Simulation summary

1. GeSbTe in P3m1, temperature: 300, bands: hse06, carriers: electrons, doping: 19: AMSET without the carriers' screening of phonons (r2SCAN's bands fitted to HSE06's, with spin-orbit coupling) AMSET-calculated electron mobility μe at 300 K 1028 cm²/Vs, electron mobility μe at 300 K along the second-highest-mobility axis (AMSET) 828 cm²/Vs, ratio of POP to total scattering rate for electrons in the pristine crystal at T = 300 K 68 %, inverse electron lifetime due to polar phonons in the impurity-free crystal at 300 K 7.7 per ps, AMSET-calculated mobility at 300 K for an electron concentration of 10¹⁹ cm⁻³ 871 cm²/Vs, electrical conductivity σ calculated with AMSET for 10¹⁹ cm⁻³ electron doping at 300 K 1421 S/cm